First-principles data

| formula | symmetry | system | theory | result |
|---|---|---|---|---|
| trigonal HfTi2Se6 | P-31m | freestanding sheet, 2 layers thick | GAM | N(E) within ~0.2 eV of E_F 0.256 states/eV per atom |
| ilmenite-type ZnSnO3 | R-3 | Na_{Zn}, 1 in every 8 substituted | BEEF-vdW | total spin moment per cell 0.999 Bohr magnetons; largest local spin magnetic moment μ_spin 0.043 Bohr magnetons |
| tetragonal V2CoPd | P4/mmm | (110) slab, 7.4 Å thin film | r²SCAN | surface energy 2.5 J/m2 |
| tetragonal TiS2 | I41/amd | Ag_{Ti}, 1 in every 8 substituted | GGA-PBEsol | unit-cell edge length a 6.840 Å; unit-cell edge length c 9.666 Å; average distance from the dopant site to its 6 nearest neighbors 2.512 Å; change in average atomic volume 1.643 % |